{"formula": "Hf2ZrCo4Ge2Si2", "sg": "Immm", "xc": "PBEsol", "formation energy [eV per atom]": -0.83}
{"formula": "TiIr4Ge3", "sg": "I4/mmm", "xc": "r2SCAN", "formation energy [eV per atom]": -0.19}
{"formula": "Ga5Sn2", "sg": "C2/m", "xc": "r2SCAN", "formation energy [eV per atom]": 0.18}
{"formula": "Sr6AsP2At3", "sg": "C2/c", "xc": "LAK", "remark": "doubtful: it includes the strain energy of another functional's geometry", "formation energy [eV per atom]": -1.61}